First-principles data

We ran HSE06 ΔSCF on r²SCAN+rVV10 geometries on a C atom (bonded to 3 H and C; one of 2 alike) of intact adsorbed iPrOH on fluorinated wurtzite ZnO(10-10), with 11.9 F per nm² (coverage 0.75 per nm²) (remark: its lab check passed, but had no case like this; the surface is metastable, as it has a lower form; a bond of the surface opens) and found that its core-level C 1s binding energy (from the vacuum level of the adsorbate-free surface, calibrated to one measured line) is 291.19 eV.

When a C atom (in C12H10Co2O6; bonded to H, C and 2 Co) of reacted dicobalt hexacarbonyl tert-butylacetylene (rearranged) on hydroxylated (-111) surface of monoclinic ZrO2 with 4.5 bridging OH groups per nm² (adsorption density 0.75 nm⁻²) is calculated with r²SCAN ΔSCF on r²SCAN+rVV10 geometries (remark: its lab check passed, but had no case like this; other products may be lower), the core-level C 1s binding energy (from the vacuum level of the adsorbate-free surface, calibrated to one measured line) is 289.56 eV.

We ran HSE06 ΔSCF on r²SCAN+rVV10 geometries on a C atom (in a molecule with no bond to the surface; bonded to 3 H and C; one of 4 alike) of intact adsorbed Pd(acac)2 on (101)-oriented α-cristobalite SiO2 with a single-silanol surface concentration of 4.9 × 10¹⁴ cm⁻² (adsorption density 0.61 nm⁻²) (remark: its lab check passed, but had no case like this) and found that its core-level C 1s binding energy (from the vacuum level of the adsorbate-free surface, calibrated to one measured line) is 290.76 eV.

When a C atom (in C8H24N4Ta; bonded to 3 H and N; one of 8 alike) of the adsorbed product of the step Ta(NMe2)5 → Ta(NMe2)4* + NMe2* on adsorbate-free Ir(111) (adsorption density 0.98 nm⁻²) is calculated with RPBE ΔSCF on r²SCAN+rVV10 geometries (remark: its lab check passed, but had no case like this; the product may have lower forms), the core-level C 1s binding energy (from the Fermi level, calibrated to one measured line) is 284.91 eV.

When a C atom (in C4H10AlO; bonded to H, O and 2 C) of the adsorbed product of the step O-H* + AlMe2(OiPr) → O-AlMe(OiPr)* + CH4 on HfO2(-111) (monoclinic, hydroxylated, 2.3 terminal OH + 2.3 bridging OH + 2.3 H2O per nm²) (adsorption density 0.76 nm⁻²) is calculated with HSE06 ΔSCF on r²SCAN+rVV10 geometries (remark: its lab check passed, but had no case like this; the product may have lower forms), the core-level C 1s binding energy (from the vacuum level of the adsorbate-free surface, calibrated to one measured line) is 291.50 eV.

We ran RPBE ΔSCF on r²SCAN+rVV10 geometries on a C atom (in C16H41HfN4, which has no bond to the surface; bonded to 3 H and C; one of 8 alike) of reacted Hf(NEt2)4 (turned into C16H41HfN4 (with H from the slab, with no bond to the surface)) on Ru(0001) surface with a monolayer of hydrogen adsorbed at fcc hollow sites (adsorption density 0.63 nm⁻²) (remark: its lab check passed, but had no case like this; other products may be lower; the hole is probably overscreened in this small cell) and found that its core-level C 1s binding energy (from the Fermi level, calibrated to one measured line) is 285.31 eV.

We ran r²SCAN ΔSCF on r²SCAN+rVV10 geometries on a C atom (in C5H4F3O2, which has no bond to the surface; bonded to O and 2 C; one of 2 alike) of reacted trifluoroacetylacetone (enol) (split into C5H4F3O2 (with no bond to the surface) and H (on N)) on NH2- and NH-covered beta-phase Si3N4(0001) (6.0 and 6.0 per nm², respectively) (adsorption density 0.67 nm⁻²) (remark: its lab check passed, but had no case like this; other products may be lower) and found that its core-level C 1s binding energy (from the vacuum level of the adsorbate-free surface, calibrated to one measured line) is 290.82 eV.

When a C atom (in C12H27HfO3; bonded to 3 H and C; one of 9 alike) of reacted Hf(OtBu)4 (split into C12H27HfO3 (on O) and C4H9O (on Mo)) on Mo(110) with one threefold-site O atom per two top-layer Mo atoms (2×1 periodicity) (adsorption density 0.55 nm⁻²) is calculated with r²SCAN ΔSCF on r²SCAN+rVV10 geometries (remark: its lab check passed, but had no case like this; other products may be lower), the core-level C 1s binding energy (from the Fermi level, calibrated to one measured line) is 284.59 eV.